Calculated properties

With G0W0@ωB97X-D3(BJ)//ωB97X-D3(BJ), we obtain for gaseous C5Me5 (name: pentamethylcyclopentadienyl radical) (remark: not checked against measurements) a binding energy of occupied level 1 (counted from the highest, with levels of like energy grouped) of 7.3 eV, a binding energy of occupied level 2 (counted from the highest, with levels of like energy grouped) of 10.6 eV, a binding energy of occupied level 3 (counted from the highest, with levels of like energy grouped) of 11.4 eV, a binding energy of occupied level 4 (counted from the highest, with levels of like energy grouped) of 11.5 eV, a binding energy of occupied level 5 (counted from the highest, with levels of like energy grouped) of 12.1 eV and a binding energy of occupied level 6 (counted from the highest, with levels of like energy grouped) of 12.6 eV.
Calculations on gaseous PHF2 (name: difluorophosphine) with G0W0@ωB97X-D3(BJ)//ωB97X-D3(BJ) yield a binding energy of occupied level 1 (counted from the highest, with levels of like energy grouped) of 11.0 eV, a binding energy of occupied level 2 (counted from the highest, with levels of like energy grouped) of 15.3 eV, a binding energy of occupied level 3 (counted from the highest, with levels of like energy grouped) of 15.8 eV, a binding energy of occupied level 4 (counted from the highest, with levels of like energy grouped) of 16.4 eV, a binding energy of occupied level 5 (counted from the highest, with levels of like energy grouped) of 17.5 eV and a binding energy of occupied level 6 (counted from the highest, with levels of like energy grouped) of 18.2 eV.
Calculations on gaseous Fe(iPr-amd)2 (name: bis(N,N'-diisopropylacetamidinato)iron) with G0W0@ωB97X-D3(BJ)//ωB97X-D3(BJ) (remark: not checked against measurements) yield a binding energy of occupied level 1 (counted from the highest, with levels of like energy grouped) of 6.6 eV, a binding energy of occupied level 2 (counted from the highest, with levels of like energy grouped) of 7.2 eV, a binding energy of occupied level 3 (counted from the highest, with levels of like energy grouped) of 7.3 eV, a binding energy of occupied level 4 (counted from the highest, with levels of like energy grouped) of 7.3 eV, a binding energy of occupied level 5 (counted from the highest, with levels of like energy grouped) of 7.9 eV and a binding energy of occupied level 6 (counted from the highest, with levels of like energy grouped) of 8.3 eV.
With G0W0@ωB97X-D3(BJ)//ωB97X-D3(BJ), we obtain for gaseous VEtCl3 (name: trichloro(ethyl)vanadium) (remark: not checked against measurements) a binding energy of occupied level 1 (counted from the highest, with levels of like energy grouped) of 9.3 eV, a binding energy of occupied level 2 (counted from the highest, with levels of like energy grouped) of 10.7 eV, a binding energy of occupied level 3 (counted from the highest, with levels of like energy grouped) of 11.5 eV, a binding energy of occupied level 4 (counted from the highest, with levels of like energy grouped) of 12.0 eV, a binding energy of occupied level 5 (counted from the highest, with levels of like energy grouped) of 12.1 eV and a binding energy of occupied level 6 (counted from the highest, with levels of like energy grouped) of 12.5 eV.
Calculations on gaseous TeOF3 (name: trifluorooxotellurium) with G0W0@ωB97X-D3(BJ)//ωB97X-D3(BJ) (remark: not checked against measurements) yield a binding energy of occupied level 1 (counted from the highest, with levels of like energy grouped) of 12.8 eV, a binding energy of occupied level 2 (counted from the highest, with levels of like energy grouped) of 13.5 eV, a binding energy of occupied level 3 (counted from the highest, with levels of like energy grouped) of 14.2 eV, a binding energy of occupied level 4 (counted from the highest, with levels of like energy grouped) of 14.3 eV, a binding energy of occupied level 5 (counted from the highest, with levels of like energy grouped) of 14.7 eV and a binding energy of occupied level 6 (counted from the highest, with levels of like energy grouped) of 14.9 eV.
Calculations on gaseous AlCp (name: (cyclopentadienyl)aluminium) with G0W0@ωB97X-D3(BJ)//ωB97X-D3(BJ) yield a binding energy of occupied level 1 (counted from the highest, with levels of like energy grouped) of 8.1 eV.
With G0W0@ωB97X-D3(BJ)//ωB97X-D3(BJ), we obtain for gaseous CoCl2(C2H4) (name: dichloro(ethylene)cobalt) (remark: not checked against measurements) a binding energy of occupied level 1 (counted from the highest, with levels of like energy grouped) of 10.2 eV, a binding energy of occupied level 2 (counted from the highest, with levels of like energy grouped) of 10.5 eV, a binding energy of occupied level 3 (counted from the highest, with levels of like energy grouped) of 10.7 eV, a binding energy of occupied level 4 (counted from the highest, with levels of like energy grouped) of 10.8 eV, a binding energy of occupied level 5 (counted from the highest, with levels of like energy grouped) of 11.3 eV and a binding energy of occupied level 6 (counted from the highest, with levels of like energy grouped) of 11.5 eV.